N12 gives ScZrP2 [R-3m] (remark: without LO-TO splitting) a highest optical phonon frequency at Γ of 369 cm⁻¹.

MACE-MPA-0 (machine-learned potential) gives CdPb4Se3Te2 [Cm] (remark: without LO-TO splitting) a highest optical phonon frequency at Γ of 130 cm⁻¹.

PET-OMat-S (machine-learned potential) gives HfPd2In [P4/mmm] (-0.75% uniaxial strain along [100]) (remark: without LO-TO splitting) a highest optical phonon frequency at Γ of 150 cm⁻¹.

r2SCAN+D3(BJ) predicts that C14H10In2Cl4O4 [P-1] (at the lattice parameters of C14H10Al2Cl4O4) (remark: without LO-TO splitting) has a highest optical phonon frequency at Γ of 3215 cm⁻¹.

PBEsol gives In3PSb2 [P4/mmm] (remark: without LO-TO splitting) a highest optical phonon frequency at Γ of 118 cm⁻¹.

SevenNet-l3i5 (machine-learned potential) gives UFe6Ge6 [P6/mmm] (remark: without LO-TO splitting) a highest optical phonon frequency at Γ of 288 cm⁻¹.

PET-OMat-S (machine-learned potential) gives Ge4SnS2Se3 [R-3m] (remark: without LO-TO splitting) a highest optical phonon frequency at Γ of 227 cm⁻¹.

PBEsol predicts that Cr3Ni2 [P4/mmm] (remark: doubtful; without LO-TO splitting) has a highest optical phonon frequency at Γ of 292 cm⁻¹.

SevenNet-l3i5 (machine-learned potential) predicts that BaSrPb4O6 [Amm2] (remark: without LO-TO splitting) has a highest optical phonon frequency at Γ of 445 cm⁻¹.

PET-OMat-S (machine-learned potential) predicts that Pt3Ni4 [R3] (remark: without LO-TO splitting) has a highest optical phonon frequency at Γ of 219 cm⁻¹.

HSE06 predicts that As2O2Te [I4/mmm] (remark: without LO-TO splitting) has a highest optical phonon frequency at Γ of 401 cm⁻¹.

MACE-MPA-0 (machine-learned potential) gives PdSnBiSb [Pm] (remark: doubtful: it relaxed to a cell whose proportions differ from the given one's by over 8%; without LO-TO splitting) a highest optical phonon frequency at Γ of 185 cm⁻¹.

PBEsol gives Y4PdNi2Zn [R-3m] (remark: without LO-TO splitting) a highest optical phonon frequency at Γ of 174 cm⁻¹.

MACE-MPA-0 (machine-learned potential) gives Ag3NO4 [P-43m] (remark: without LO-TO splitting) a highest optical phonon frequency at Γ of 722 cm⁻¹.

PET-OMat-S (machine-learned potential) gives K2PbI4 [Imma] (remark: without LO-TO splitting) a highest optical phonon frequency at Γ of 150 cm⁻¹.

PBEsol gives Fr2KAlCl6 [Fm-3m] (remark: without LO-TO splitting) a highest optical phonon frequency at Γ of 342 cm⁻¹.